First-principles data

1. Sr₅Zr₃F₂₂ (0 1 0) [P2₁2₁2, #18], terminated by F (out of 4 F), with SrZrF, 3 F (out of 4 F), 5 F, F, Sr₃Zr, F, 5 F, 4 F, SrZrF, SrZrF, 4 F and 5 F beneath: r²SCAN computed energy gap at the surface 6.04 eV